Computed values

1. NiCo4Ru (Amm2), (010) facet, 5.0 Å thin film: PBEsol work function Φ 4.6 eV
2. Sc3LuC2F4 (Cm): PBEsol transverse elastic wave velocity in the polycrystal 3.008 km/s, Debye characteristic temperature from elastic data 420.9 K
3. Al4GaP4As (Cm), (010) facet, 7.8 Å thin film: TASK electron affinity 3.8 eV
4. monoclinic zinc diarsenide, (001) facet, 7.8 Å thin film: optB88-vdW (remark: doubtful: it includes the strain energy of another functional's geometry) surface formation energy 0.7 J m-2
5. AlFe2B2 (P4/mbm), (101) facet, 8.8 Å thin film: PBEsol net magnetization 0.3 μB per atom
6. AgIBr2 (C2/m), Hg substituting for Ag, 1 in 8: PBEsol (remark: doubtful) energy of substitution 0.2 eV
7. GaAlB2P4 (Cm), neutral B vacancy (site 1 of 2), 32-atom cell: BLYP calculated width of the largest electronic gap close to E_F 0.770 eV, calculated highest occupied to lowest unoccupied eigenvalue gap 0.000 eV
8. α-germanium monoselenide (Pnma), niobium substituting for germanium, 12.5% Nb-doped: HSE06 (remark: doubtful) net spin magnetic moment per cell 1 μB, largest local spin magnetic moment μ_spin 0.816 μB